{"formula": "Zn solute at the Σ13 (320)/[001] symmetrical tilt grain boundary of fcc Cu", "case": "substituting on the most compressed Cu site, one solute atom per 0.69 nm²", "xc": "r2SCAN meta-GGA", "remark": "this method missed its lab check", "segregation energy from substitutional solution in bulk copper (negative when the solute is bound) [eV]": -0.02}